DFT results

With r2SCAN, we obtain for LuNi4In (space group F-43m) a K$_0$ of 157 GPa.
With r2SCAN, we obtain for AgCuAl2Se4 (space group I-42m) a K$_0$ of 66 GPa.
With r2SCAN+rVV10, we obtain for CsLaThGeS$_2$ (space group P3m1) a K$_0$ of 52 GPa.
With r2SCAN, we obtain for Sr6In2NF (space group I4/mmm) a K$_0$ of 34 GPa.